DFT results

grain boundary diffusion of As along the Σ5 (210)[001] symmetric tilt grain boundary in fcc Cu | r2SCAN (remark: this method missed its lab check) | E_seg relative to the most stable bulk Cu site (negative = bound): -0.70 eV